Simulation summary

Q: What does PBEsol+DMFT give for the (11-20) facet of molybdenum monoarsenide (MoAs) (P-6m2, no. 187) (d_slab = 6.6 Å)?
A: The largest lasting moment of a d shell in the paramagnet is 0.589 μB, the largest instantaneous moment of a d shell is 1.934 μB and the mass enhancement of the quasiparticles is 1.379.